Task: estimate the rev-vdW-DF2 result for WMoS2Se2 [P3m1].
Answer: lattice constant a 3.234 Å, lattice constant c 12.68 Å, density 7.254 g/cm³ and mean distance to the nearest neighbour 2.459 Å

Q: What does PBE give for MgFeO3 [R-3]?
A: The lattice constant a is 4.954 Å, the lattice constant c is 13.71 Å, the density is 4.381 g/cm³ and the mean distance to the nearest neighbour is 1.920 Å.

Q: What does PBE give for PdNi3Ag2Sn2 [Pm]?
A: The lattice constant a is 4.687 Å, the lattice constant b is 4.478 Å, the lattice constant c is 5.947 Å, the density is 9.789 g/cm³, the mean distance to the nearest neighbour is 2.680 Å and the β of the conventional cell is 90.39 °.

Q: What does PBE give for La3Ru6Fe2C6 [Fmmm]?
A: The lattice constant a is 5.389 Å, the lattice constant b is 9.866 Å and the lattice constant c is 16.37 Å.